Simulation summary

Q: What does r²SCAN with HSE06 band edges give for a lithium dopant on a zirconium site in ordered Hf0.5Zr0.5O2 in Cmmm (remark: the host's gap may be too narrow; the carriers probably lie mostly on the host's atoms)?
A: The (+2/+1) defect level above the top of the valence band is 0.89 eV and the (+2/+1) defect level below the bottom of the conduction band is 4.41 eV.

Task: estimate the hybrid DFT (HSE06) result for a gold dopant on a silicon site in 3C-carborundum in F-43m (net spin moment: 3 μB for charge 0, 2 μB for charge -1) (remark: the spin is unsure).
Answer: (0/-1) defect level above the top of the valence band 1.65 eV and (0/-1) defect level below the bottom of the conduction band 0.58 eV

Task: estimate the DD-r²SCAN result for a complex of a tungsten dopant on a hafnium site and interstitial hydrogen in baddeleyite-type hafnium(IV) oxide (spin state with total moment 1 μB for defect charge +2 and 2 μB for defect charge +1, metastable form of the defect at charge +1) (remark: the pair isn't bound at some charges).
Answer: (+2/+1) defect level above the top of the valence band 3.58 eV and (+2/+1) defect level below the bottom of the conduction band 3.00 eV